First-principles data

a-SiO2 with an OH site density of 4.1 sites/nm², reaction OH* + PhSH → SPh* + H2O (PhSH = benzenethiol), 10 Pa gas pressure, 1.45 nm² cell | transition-state theory on optB88-vdW//r2SCAN+rVV10 (remark: not checked against measurements; one patch of a glass that a learned potential made; the slab has a lower form) | Arrhenius activation energy of desorption of the gaseous product (250 °C) 0.17 eV | log10 of the rate constant of desorption of the gaseous product in s⁻¹ (250 °C) 12.8
amorphous HfO2 with 6.7 OH per nm², reaction O-H* + HfCp2Me2 → O-Hf(C5H5)2Me* + CH4 (HfCp2Me2 = bis(cyclopentadienyl)dimethylhafnium) at a full inhibitor layer of butanethiol (bound by BuSH + OH* → C4H9S* + H2O; 3.3 per nm²), less one molecule per cell,, 1.19 nm² cell, gas at 10 Pa | transition-state theory on ωB97M-V//r2SCAN+rVV10 (remark: not checked against measurements; one patch of a glass that a learned potential made; with estimated vibrations) | Arrhenius activation energy of desorption of the gaseous product (250 °C) 0.07 eV | log10 of the rate constant of desorption of the gaseous product in s⁻¹ (250 °C) 12.3
amorphous Si3N4 with 4.3 NH2 and 4.3 NH per 100 Å² of surface, reaction N-H* + MoOF4 → N-MoOF3* + HF, 10 Pa gas pressure, 1.16 nm² cell | transition-state theory on rev-vdW-DF2//r2SCAN+rVV10 (remark: not checked against measurements; its edge-sharing tetrahedra may be unusually reactive; one patch of a glass that a learned potential made; the slab has a lower form; with estimated vibrations) | Arrhenius activation energy of desorption of the gaseous product (250 °C) 0.43 eV | log10 of the rate constant of desorption of the gaseous product in s⁻¹ (250 °C) 10.2
amorphous Al2O3 with 7.2 OH per nm², reaction C2H5S* + H2 → EtSH + H* at a full inhibitor layer of ethanethiol (bound by EtSH + OH* → C2H5S* + H2O; 4.5 per nm²), 1.11 nm² cell, gas at 10 Pa | transition-state theory on optB88-vdW//r2SCAN+rVV10 (remark: r2SCAN+rVV10 missed its lab check on layers' densities and losses; one patch of a glass that a learned potential made; the slab has a lower form) | Arrhenius activation energy of desorption of the gaseous product (250 °C) 0.72 eV | log10 of the rate constant of desorption of the gaseous product in s⁻¹ (250 °C) 9.7
a-TiO2 with an OH site density of 4.1 sites/nm², reaction [C4H9S]* + Ti(NMe2)4 → NMe2* + [C4H9S]Ti(NMe2)3 (Ti(NMe2)4 = tetrakis(dimethylamido)titanium) at a full inhibitor layer of butanethiol (bound by BuSH + OH* → C4H9S* + H2O; 2.7 per nm²), 10 Pa gas pressure, 1.46 nm² cell | transition-state theory on rev-vdW-DF2//r2SCAN+rVV10 (remark: not checked against measurements; in the adsorbed product the ligand only bridges to the surface; one patch of a glass that a learned potential made; with estimated vibrations) | Arrhenius activation energy of desorption of the gaseous product (250 °C) 1.27 eV | log10 of the rate constant of desorption of the gaseous product in s⁻¹ (250 °C) 11.6
amorphous Ta2O5 with 4.7 OH per nm², reaction O-H* + HfCp2Me2 → O-Hf(C5H5)2Me* + CH4 (HfCp2Me2 = bis(cyclopentadienyl)dimethylhafnium), 1.27 nm² cell, gas at 10 Pa | transition-state theory on r2SCAN+rVV10 (remark: not checked against measurements; one patch of a glass that a learned potential made; the slab has a lower form) | Arrhenius activation energy of desorption of the gaseous product (250 °C) 0.13 eV | log10 of the prefactor of desorption of the gaseous product in s⁻¹ (250 °C) 13.1 | log10 of the rate constant of desorption of the gaseous product in s⁻¹ (250 °C) 11.8
TiN(111) with a full monolayer of O at the next-layer N lattice sites and 1/3 ML H bonded to O, reaction O-H* + HfI4 → O-HfI3* + HI, 10 Pa gas pressure, 0.93 nm² cell | transition-state theory on r2SCAN+rVV10 (remark: not checked against measurements) | Arrhenius activation energy of desorption of the gaseous product (250 °C) 0.27 eV | log10 of the prefactor of desorption of the gaseous product in s⁻¹ (250 °C) 14.7 | log10 of the rate constant of desorption of the gaseous product in s⁻¹ (250 °C) 12.1